Formula & System & Method & Remark & Saddle-point energy with respect to the gaseous reactant [eV] \\
\hline
*NH$_3$ → *NH$_2$ + *H on PF$_3$*-precovered Ir(111), 2.9 PF$_3$* nm⁻² & 1.03 nm² surface supercell & r2SCAN+rVV10//rev-vdW-DF2 & the same calculation in rev-vdW-DF2 missed its lab check on clean surfaces' barriers; any barrier to entering the layer is left out & -0.03 \\